monoclinic TlCdInI2Br4 (C2); PBEsol; average electron effective mass 0.73 mₑ
trigonal PbB2O3F2 (P31m); rVV10; average electron effective mass 0.95 mₑ
Fr2PI3Br2 (Cm); r2SCAN (remark: doubtful); average electron effective mass 0.66 mₑ
triclinic Na2CdSnSeS3 (P1); LDA; average electron effective mass 0.25 mₑ